Computed values

beta-TiPt; DFT-PBEsol (remark: without LO-TO splitting); highest optical phonon frequency at Γ: 152 cm-1
Li3SrAlTe4 (space group P-43m, cubic); DFT-PBE (remark: without LO-TO splitting); highest optical phonon frequency at Γ: 363 cm-1
CoNiAs2 (space group P-3m1, trigonal); DFT-PBE (remark: without LO-TO splitting); highest optical phonon frequency at Γ: 286 cm-1
CoNiSi (space group F-43m, cubic), in the unit cell of PtNiSi; DFT-PBE (remark: without LO-TO splitting); highest optical phonon frequency at Γ: 241 cm-1